First-principles data

matlockite-type lead fluorobromide, Bi substituting for Pb by r2SCAN+rVV10, against HSE06's band edges => donor level below the conduction band minimum 0.24 eV, acceptor level position above Ev 3.35 eV, depth ΔE of the deepest defect level from the closer of Ec and Ev 0.24 eV
bismuth sulfochloride (BiSCl) (P2_1/m), (100) face by r2SCAN+rVV10 => surface energy σ 0.21 J/m²
KPt2P (P4/nmm) by r²SCAN => density 8.36 g/cm^3, decomposition energy ΔEd (compound minus competing phases) 152 meV per atom, crystal binding energy relative to isolated atoms 4.43 eV atom⁻¹, N(EF) 0.26 per eV per atom
Bi2ZnF8 (C2/m) by r²SCAN => formation enthalpy -2.58 eV atom⁻¹
10^20.4 cm⁻³ Nb-doped WS2 from growth at 700 °C and anion share 0.85 by VASP (PBEsol) => decimal logarithm of the hole number density per cubic centimetre 20.40, μ − μ_sat -0.184 eV
carbon-doped GaP with a dopant concentration of 4×10¹³ cm⁻³ under an applied strain of +0.5% by effective-mass theory with HSE06 parameters and dopant level (remark: the next with an even envelope) => energy gap to the next level 28.9 meV
CaAcNi4 (P63mc), (10-11) surface, no spin by r²SCAN => surface energy σ 0.92 J/m²
Ba2ZnAsN (P21/m) by DD-RSH-CAM with spin-orbit coupling => theoretical energy band gap 1.51 eV
AsH3 molecule on a single Ge dimer of the germanium (100) surface by CCSD(T) embedded in MP2 => intact-molecule binding energy Eb 0.591 eV, hydrogen transfer barrier ΔE‡ 0.535 eV, binding energy of the dissociated molecule 2.25 eV, energy release on dissociation of the adsorbed molecule 1.66 eV
AcOBr (P4/nmm), (001) surface by r2SCAN+rVV10 => surface energy σ 0.28 J/m²
GdB2C2 (P4/mbm) by r²SCAN => formation enthalpy -0.51 eV atom⁻¹
lanthanum bismuthide (LaBi) (Fm-3m) by GGA-PBE => formation enthalpy -1.07 eV atom⁻¹; vs expt.: formation enthalpy = -53 kcal/mol (NaCl type)
cubic perovskite strontium hafnium sulfide(100) surface by r²SCAN (remark: perhaps lowered by a distortion) => surface energy σ 0.45 J/m²
UWO6(01-12) surface (R-3) by HSE06, with the vacuum from r2SCAN+rVV10 => HSE06 depth of the valence band maximum below the vacuum level 9.73 eV, depth of the HSE06 conduction band edge below the vacuum level at the most stable surface 6.63 eV
Zr7Pd13 (C2/m) by BEEF-vdW => magnetization M 0.00 μB per atom
Na5InO4 (Pmmn), neutral In vacancy, In-rich by r²SCAN => ΔEf 7.48 eV
Ru2Rh5Sn (P4/mmm) by r²SCAN => magnetization M 0.00 μB per atom
Ba2PtBi (Fm-3m) by r²SCAN => formation enthalpy -0.74 eV atom⁻¹
AcPdP (I4_1md) by r²SCAN => magnetization M 0.00 μB per atom
HfZrO2 (P-6) by r²SCAN => G-modulus 134 GPa, elastic modulus 334 GPa
SiGeO4 of TON topology incorporating 12 CF2 bridging units by PBE perturbation theory for the electronic part and Born charges, with r2SCAN-D4 force constants => ε(0) 4.24
CoSn-type RhPb by GGA-PBE => theoretical energy band gap 0.00 eV
ErTmIr2 (Fm-3m) by r²SCAN => V/N 19.0 A^3/atom
3-fold VO beside the dopant in Mg-doped HfO2 (5 nm) on SiO2 (3.4 nm) by VASP (PBEsol, Makov-Payne) => BE 1.79 eV, MW 2.79 V, log₁₀(retention time/s) 5.76, base-10 logarithm of the erase time t_erase in s -3.37